First-principles data

BeAlH5 in P21 / r²SCAN / calculated minimum direct band gap 4.25 eV
rutile vanadium dioxide / HSE06 / calculated minimum direct band gap 2.10 eV